zinc-blende gallium monoarsenide, Te-Ga pair (Te_As–Ga_As), charge 0, spin 1/2, about Cs symmetry, nucleus: As with 4 Ga at 2.43 to 2.49 Å, 3.96 Å from the atom with the most spin, mean of 2 alike by r2SCAN on HSE06 geometries (remark: the isotropic part lacks core polarization; in a test radical the isotropic part was over 25% off the all-electron value) => Fermi contact hyperfine constant of ⁷⁵As 34.4 MHz, ⁷⁵As dipolar hyperfine coupling A_dip (A∥ = A_iso + 2A_dip) 10.6 MHz
wz-AlN with Y on 25% of all cation sites, ordered into alternate cation layers along c, free of stress, Al₃₆Y₁₂N₄₈ per cell, easiest unconstrained route found for 180° polarization switching in 48 formula units by r2SCAN+rVV10 (remark: not checked against measurements) => energy barrier to polarisation reversal, ΔEb 61.8 meV per formula unit
amorphous indium zinc oxide with an atomic In:Zn ratio of 1:5, O atom (neighbours Zn at 1.88 Å (which has 4 O), Zn at 1.92 Å (4 O), In at 2.09 Å (5 O)), pristine, quenched model 1, 1 eV broadening, energies calibrated against the measured ZnO peak by r2SCAN with a full core hole (remark: such values missed their lab check; a learned potential made the glass) => position of the 5th of 5 absorption peaks at the O K edge 546.7 eV
reaction AlCl3* → AlCl2* + Cl* on Al/Sc-terminated Al3Sc(111) precovered with 2.5 (MeCp) per nm², A = 2.03 nm² by harmonic transition-state theory on r2SCAN+rVV10//rev-vdW-DF2 (remark: the same calculation in rev-vdW-DF2 missed its lab check on clean surfaces' barriers; the saddle has no imaginary mode on a rigid slab; the surface itself rearranges; the layer rearranges into a higher form than its reference, and a lower one may exist; may include a further rebuilding of the surface; may be too fast, as any rise to the separated fragments isn't counted) => log10 γ (reaction probability per gas-phase collision with the surface, no blocking by the layer, 300 °C) 0.0
Zr solute at the Σ3 (112)[11̄0] STGB in fcc Rh, 1 solute atom per 0.71 nm² by RPBE (remark: only its sign in r2SCAN was checked against measurements) => effect of solute on work of separation, per solute atom, Rice-Wang (positive = cohesion-enhancing, negative = embrittling), ground-state solute site on either fracture surface -0.03 eV
ferroelectric Pca2_1 ZrO₂(001) film sandwiched between Ti-terminated TiN(111) electrodes under short-circuit conditions, 8 cation planes thick, rock-salt TiN strained to fit the film, abrupt single-domain model, polarization counted from cubic fluorite, with 1/2 O removed for each outermost cation at its top interface, polarized away from the top interface by LDA on r2SCAN+rVV10 geometries (remark: not checked against measurements; includes any change in the interface's reconstruction) => relative formation energy ΔEf (stoichiometric interface as zero, O₂ reservoir at 0 K, uncorrected) 5.63 eV per O removed
zinc-blende indium monophosphide, Au substitutional on In (Au_In), charge-state-specific ground-state geometry by DD-r2SCAN (remark: the spin is unsure) => P_min (q = 0), lowest principal value of the elastic dipole tensor Pij (P > 0 for expansion) -5.9 eV, median of the three elastic dipole tensor eigenvalues for the defect with charge 0 (positive when the crystal tends to expand) -5.3 eV, maximum eigenvalue of the elastic dipole tensor Pij for q = 0 (positive = expansive) 0.5 eV
protonolysis reaction Si(CH₃)₂(OCH₃)₂(g) + CH₃OH(g) → Si(CH₃)(OCH₃)₃(g) + CH₄(g) by CCSD(T)//ωB97X-D3(BJ) (remark: the same calculation in ωB97M-V missed its lab check on activation energies) => Δ‡H at 298 K (singlet PES, referenced to separated reactants) 165.2 kJ/mol
β-Si3N4(0001) with 6.0 NH2 and 6.0 NH per nm², reaction Al-N-H* + TiCl4 → Al-N-TiCl3* + HCl (next cycle's ligand exchange; following N-H* + AlMe3 → N-AlMe2* + CH4 and then N-AlMe2* + NH3 → N-AlMe(NH2)* + CH4 and then N-AlMe(NH2)* + NH3 → N-Al(NH2)2* + CH4; the grafted Al is bonded to one N and two NH2 of the surface), 1.50 nm² cell by HSE06-D3(BJ)//r2SCAN+rVV10 (remark: r2SCAN+rVV10 missed its lab check on barriers) => activation energy from the adsorbed state 1.09 eV, barrier height measured from the separated reactants -1.20 eV, reverse activation barrier Ea,r with respect to the adsorbed products 0.25 eV, overall Ea (max. rise from any state to a later state, incl. desorption) 1.16 eV
hexagonal La₂O₃(0001) hydroxylated to 10.0 OH groups/nm², surface O atom (bonded to H and 2 La; 0.1 Å above the adsorbate-free surface's top heavy atom) beside the adsorbed product of the step O-Zr(NEtMe)3* + H2O → O-Zr(NEtMe)2(OH)* + HNEtMe (earlier: Zr(NEtMe)4 binds at O-H and loses NEtMe as HNEtMe), at a coverage of 0.83/nm² by HSE06 ΔSCF on r2SCAN+rVV10 geometries (remark: its lab check passed, but had no case like this; one of several forms of this termination; the surface is metastable, as it has a lower form; the substrate's O line converged slowly; the product may have lower forms; a little less sure, as it converged slowly) => binding energy offset of the oxygen 1s photoemission peak from the substrate's own peak 2.36 eV
dissociation of adsorbed Ti(CH₃C(CH₃)O) into adsorbed Ti and adsorbed CH₃C(CH₃)O on Si/Ti-terminated Ti₅Si₃(0001) by rev-vdW-DF2 => Ti–O distance in the transition state, breaking bond 3.75 angstrom, absolute value of the transition-state imaginary frequency, frozen slab 117 cm^-1, net adsorbate charge at the transition state from Bader analysis -0.17 e, ZPE correction to the forward barrier 0.00 eV
hydroxylated α-cristobalite SiO₂(101) (single silanols, 4.9 OH/nm²), band of the rock of CH3 bonded to C (mixed with the C-C stretch of CH3 bonded to C; 2 modes per cell) at the reacting site after the step O-SiMe3* + SiH2(NEt2)2 → O-SiH2(NEt2)* + SiMe3(NEt2) (earlier: SiMe3(NMe2) binds at O-H and loses NMe2 as HNMe2), simulation cell of 1.6 nm² by r2SCAN+rVV10 (remark: not checked against measurements; the product may have lower forms) => IR band intensity per simulation cell (electric field along the surface normal) 6.4 km/mol